Computed values

r2SCAN meta-GGA predicts that polar orthorhombic (Pca21) Hf0.5Zr0.5O2 with Y on 12.5% of the cation sites and compensating vacancies on 3.12% of the O sites (fully relaxed (zero stress), one Hf14Zr14Y4O62 SQS realization, single ferroelectric domain, Voigt axes 1 ∥ long lattice vector and 3 ∥ P counted from fluorite) (remark: not checked against measurements) has an elastic constant C44 of 74 GPa, an elastic constant C55 of 58 GPa and an elastic constant C66 of 97 GPa.
GGA-PBEsol gives polar orthorhombic (Pca21) ZrO2 with La on 12.5% of the cation sites and Nb on 12.5% of the cation sites (stress-free, one quasi-random Zr24La4Nb4O64 cell, single domain, axis 1 the long one and 3 along the polarization as counted from fluorite) (remark: not checked against measurements; the polar phase is strongly distorted) an elastic constant C44 of 47 GPa, an elastic constant C55 of 10 GPa and an elastic constant C66 of 56 GPa.
HSE06 hybrid DFT gives HfO2 in the polar orthorhombic Pca2_1 structure with Zr replacing 50% of the cations, the dopants filling adjacent (001) cation planes of the polar phase in turn (cell and ions relaxed to zero stress, Hf16Zr16O64 cell, single-domain state, 1 along the long axis, 3 along P measured from the fluorite phase) (remark: not checked against measurements) an elastic constant C44 of 95 GPa, an elastic constant C55 of 88 GPa and an elastic constant C66 of 130 GPa.
HSE06 hybrid DFT gives polar orthorhombic (Pca21) HfO2 with Al on 12.5% of the cation sites, Ti on 6.25% of the cation sites and compensating vacancies on 3.12% of the O sites (stress-free, one quasi-random Hf26Al4Ti2O62 cell, single domain, axis 1 the long one and 3 along the polarization as counted from fluorite) (remark: not checked against measurements; the polar phase is strongly distorted) an elastic constant C44 of 70 GPa, an elastic constant C55 of 18 GPa and an elastic constant C66 of 75 GPa.
r2SCAN meta-GGA gives polar orthorhombic (Pca21) ZrO2 with Cd on 3.12% of the cation sites and compensating vacancies on 1.56% of the O sites (fully relaxed (zero stress), one Zr31CdO63 SQS realization, single ferroelectric domain, Voigt axes 1 ∥ long lattice vector and 3 ∥ P counted from fluorite) (remark: not checked against measurements) an elastic constant C44 of 80 GPa, an elastic constant C55 of 76 GPa and an elastic constant C66 of 110 GPa.
GGA-PBEsol gives Hf0.5Zr0.5O2:Ce (Pca2₁, Ce on 12.5% of cation sites) ((111) film with ε_xx = ε_yy = +2% in the film plane, one quasirandom Hf14Zr14Ce4O64 supercell, monodomain, index 1 for the long axis, index 3 for the polarization direction relative to fluorite) (remark: not checked against measurements) an elastic constant C44 of 73 GPa, an elastic constant C55 of 59 GPa and an elastic constant C66 of 93 GPa.
DFT-LDA predicts that ZrO2:Te (Pca2₁, Te on 6.25% of cation sites) (fully relaxed (zero stress), one Zr30Te2O64 SQS realization, single ferroelectric domain, Voigt axes 1 ∥ long lattice vector and 3 ∥ P counted from fluorite) (remark: not checked against measurements) has an elastic constant C44 of 86 GPa, an elastic constant C55 of 93 GPa and an elastic constant C66 of 123 GPa.
DFT-LDA predicts that HfO2:(Ca,Nb) in the polar Pca2₁ phase, on 3.12% and 6.25% of cation sites respectively (fully relaxed (zero stress), one Hf29Nb2CaO64 SQS realization, single ferroelectric domain, Voigt axes 1 ∥ long lattice vector and 3 ∥ P counted from fluorite) (remark: not checked against measurements) has an elastic constant C44 of 93 GPa, an elastic constant C55 of 99 GPa and an elastic constant C66 of 140 GPa.
DFT-LDA gives HfO2 (Pca2₁) ((111) film with ε_xx = ε_yy = -2% in the film plane, monodomain, index 1 for the long axis, index 3 for the polarization direction relative to fluorite) (remark: not checked against measurements) an elastic constant C44 of 100 GPa, an elastic constant C55 of 112 GPa and an elastic constant C66 of 155 GPa.
r2SCAN+rVV10 predicts that Hf0.5Zr0.5O2:(Mg,W) in the polar Pca2₁ phase, on 3.12% and 3.12% of cation sites respectively (fully relaxed (zero stress), one Hf15Zr15MgWO64 SQS realization, single ferroelectric domain, Voigt axes 1 ∥ long lattice vector and 3 ∥ P counted from fluorite) (remark: not checked against measurements) has an elastic constant C44 of 89 GPa, an elastic constant C55 of 88 GPa and an elastic constant C66 of 126 GPa.
r2SCAN+rVV10 predicts that polar orthorhombic (Pca21) Hf0.5Zr0.5O2 with Er on 18.8% of the cation sites and compensating vacancies on 4.69% of the O sites (fully relaxed (zero stress), one Hf13Zr13Er6O61 SQS realization, single ferroelectric domain, Voigt axes 1 ∥ long lattice vector and 3 ∥ P counted from fluorite) (remark: not checked against measurements; the polar phase is strongly distorted; a more distorted form of the stress-free polar phase is lower) has an elastic constant C44 of 71 GPa, an elastic constant C55 of 65 GPa and an elastic constant C66 of 88 GPa.
GGA-PBEsol predicts that polar orthorhombic (Pca21) ZrO2 with Ti on 6.25% of the cation sites ((111) film at 0% biaxial strain, one quasi-random Zr30Ti2O64 cell, single domain, axis 1 the long one and 3 along the polarization as counted from fluorite) (remark: not checked against measurements) has an elastic constant C44 of 78 GPa, an elastic constant C55 of 75 GPa and an elastic constant C66 of 116 GPa.